We ran revTPSS on HfTi2TaO8 in Pmmm, no. 47 and found that its calculated VBM–CBM gap is 0.0 eV.
When LuOs3B2 in P6/mmm, no. 191 (-1.6% isotropic strain within the (10-10) plane) is calculated with r2SCAN+SOC, the mean density of states in a window of roughly ±0.2 eV centred on EF is 0.511 states/eV per atom.